GGA-PBEsol gives Nb3AsP2 (P-6m2) a bulk elastic modulus of 191 GPa.

optB88-vdW predicts that Nb3Co (Fm-3m) has a bulk elastic modulus of 187 GPa.

GGA-PBEsol predicts that AgEu2Mg (Amm2, #38) has a bulk elastic modulus of 26 GPa.

SevenNet-0 (machine-learned potential) predicts that As6Ba3N8O6 (P-3, #147) has a bulk elastic modulus of 57 GPa.